DFT results

* substitutional nitrogen impurity (N_O) in amorphous InGaZnO₄ prepared by melt quenching at 270 K/ps, at an O site originally bonded to Zn at 2.00 Å, Zn at 2.00 Å, In at 2.09 Å, Ga at 2.26 Å: HSE06 (relaxed in HSE06) (remark: a learned potential made the glass; not checked against measurements, and a related check on crystals missed; one site in one model; includes a lasting rearrangement of the glass) (0/+) charge transition level below the CBM 0.40 eV, (−/+) charge transition level above the VBM 1.91 eV, (0/+) charge transition level above the VBM 1.96 eV